formula, system, theory, remark, result
pristine amorphous HfO2 surface, "etch step *Hf + *OH + HF(g) → *Hf-F + H2O(g) (HF turning OH into H2O; once the site has reacted with 1 HF), periodic surface cell, 1.19 nm² in area", rev-vdW-DF2//r2SCAN+rVV10, not checked against measurements; a higher saddle may lie on the way; one patch of a glass that a learned potential made, "max_(i<j) (Ej − Ei) along the reaction path, including desorption 0.43 eV"
low-cristobalite SiO2(101) with 4.9 single silanol groups per square nanometre, "reaction O-Ni(acac)* + H2O + H2O → O-Ni(OH)* + Hacac + H2O (co-reactant's ligand exchange; following O-H* + Ni(acac)2 → O-Ni(acac)* + Hacac; the grafted Ni is bonded to one O and one OH of the surface), slab model with a 1.63 nm² lateral cell", HSE06-D3(BJ)//r2SCAN+rVV10, r2SCAN+rVV10 missed its lab check on barriers; no saddle was found, Ea from the adsorbed state 2.63 eV